Calculations on CuPt-type In0.5Ga0.5As (at 600 K) with r²SCAN+rVV10 yield a lattice thermal conductivity (a) of 8.7 W/(m K), a lattice thermal conductivity (b) of 8.7 W/(m K) and a lattice thermal conductivity (c) of 7.7 W/(m K).
Calculations on ZrTa2Al4 in #139 with PBEsol with spin–orbit coupling yield a plasma energy (a) of 1.7 eV and a plasma energy (c) of 1.9 eV.
With HSE06 with spin–orbit coupling, we obtain for ScSe2 in C2/m a undoped conductivity over relaxation time (600 K) of 0.0012 ×10¹⁸ per Ω m s and a undoped conductivity over relaxation time (900 K) of 0.036 ×10¹⁸ per Ω m s.
Calculations on vanadium monotelluride (VTe) in #129 (at 300 K) with r²SCAN+rVV10 yield a lattice thermal conductivity within one 100 nm grain (a) of 8.2 W/(m K), a lattice thermal conductivity within one 100 nm grain (b) of 8.2 W/(m K) and a lattice thermal conductivity within one 100 nm grain (c) of 0.93 W/(m K).
With r²SCAN+rVV10, we obtain for MgZnSnSe4 in #82 (at 600 K) a median free path (heat carriers) of 33 nm, a median speed (heat carriers) of 2.0 km/s and a median lifetime (heat carriers) of 16 ps.
Calculations on electron transport in SrSn2As2 in #166 with HSE06 with spin–orbit coupling yield a Seebeck coefficient at 900 K (doping 1e+18 per cm³) of -82 μV/K, a Seebeck coefficient at 900 K (doping 1e+19 per cm³) of -103 μV/K, a Seebeck coefficient at 900 K (doping 1e+20 per cm³) of -191 μV/K and a Seebeck coefficient at 900 K (doping 1e+21 per cm³) of -94 μV/K.
With r²SCAN, we obtain for ZnMnCrS4 in Imma (at 600 K) (remark: metallic, and in good metals electrons carry most of the heat; the lattice part leaves out scattering by electrons, so may be too high) a lattice thermal conductivity (a) of 4.3 W/(m K), a lattice thermal conductivity (b) of 5.1 W/(m K) and a lattice thermal conductivity (c) of 4.5 W/(m K).
Calculations on FeTi3S6 in #163 with r²SCAN yield a volume of 18 Å³/atom.
Calculations on Nd2TeS2 in #164 (at 300 K) with r²SCAN+rVV10 yield a frequency below which heat is carried (50%) of 52 cm-1 and a frequency below which heat is carried (90%) of 100 cm-1.
With HSE06 with spin–orbit coupling, we obtain for electrons in Ba3Ga2Sb4 in C2/m a highest power factor over relaxation time (300 K) of 0.82 ×10¹⁰ W/(m K² s), a highest power factor over relaxation time (600 K) of 2.4 ×10¹⁰ W/(m K² s) and a highest power factor over relaxation time (900 K) of 3.8 ×10¹⁰ W/(m K² s).
With r²SCAN, we obtain for SrGe2B2O8 in #62 (at 300 K) a lattice thermal conductivity (a) of 3.6 W/(m K), a lattice thermal conductivity (b) of 3.3 W/(m K) and a lattice thermal conductivity (c) of 2.4 W/(m K).
Calculations on CaZn2Sb2 in #164 with r²SCAN+rVV10 yield a mean on site force constant (Ca) of 56 N/m, a mean on site force constant (Zn) of 64 N/m and a mean on site force constant (Sb) of 115 N/m.
Calculations on CoSc2TiO6 in #146 with r²SCAN+U yield an isochoric specific heat at 298 K of 0.649 J/(g K).
With r²SCAN with spin–orbit coupling, we obtain for electron transport in SrPdP2O7 in #74 (remark: The undoped crystal's own electrons and holes change the coefficient by 10 μV/K or more up to 10¹⁸ per cm³ at 600 K and up to 10²⁰ at 900 K, and the second set's often at heavier doping and lower temperature too. Those values, of which some even have their sign reversed, hang on the gap, and on giving electrons and holes the same relaxation time. r2SCAN usually makes a gap too narrow. HSE06 gives these bands a gap of 2.55 eV; The electrons are so heavy that they may hop rather than move in bands, which the calculation assumes) a Seebeck coefficient at 900 K (doping 1e+18 per cm³) of 491 μV/K, a Seebeck coefficient at 900 K (doping 1e+19 per cm³) of 81 μV/K, a Seebeck coefficient at 900 K (doping 1e+20 per cm³) of -353 μV/K and a Seebeck coefficient at 900 K (doping 1e+21 per cm³) of -166 μV/K.
With r²SCAN with spin–orbit coupling, we obtain for valence-band holes in Ba3Bi2O6 in #139 (remark: The undoped crystal's own electrons and holes change the coefficient by 10 μV/K or more up to 10¹⁸ per cm³ at 600 K and up to 10¹⁹ at 900 K, and the second set's often at heavier doping and lower temperature too. Those values hang on the gap, and on giving electrons and holes the same relaxation time. r2SCAN usually makes a gap too narrow. HSE06 gives these bands a gap of 1.01 eV) a highest power factor over relaxation time (300 K) of 5.7 ×10¹⁰ W/(m K² s), a highest power factor over relaxation time (600 K) of 11 ×10¹⁰ W/(m K² s) and a highest power factor over relaxation time (900 K) of 15 ×10¹⁰ W/(m K² s).
With r²SCAN, we obtain for Ba(SCN)2 in C2/c a rms displacement at 298 K (Ba, a) of 0.139 Å, a rms displacement at 298 K (Ba, b) of 0.126 Å, a rms displacement at 298 K (Ba, c) of 0.134 Å, a rms displacement at 298 K (C, a) of 0.162 Å, a rms displacement at 298 K (C, b) of 0.142 Å and a rms displacement at 298 K (C, c) of 0.164 Å.